First-principles data

Within HISS, In4HgTe3 (P2/c) is found to have a calculated band gap of 0.00 eV.
Pd5Sn (R32) was studied in HSE12s, where its calculated band gap equals 0.00 eV.
Pt4Cd3Al (Fmmm) was studied in PBEsol, where its calculated band gap equals 0.00 eV.
Within HSE06, WHfTeS3 (Cm) is found to have a calculated band gap of 0.00 eV.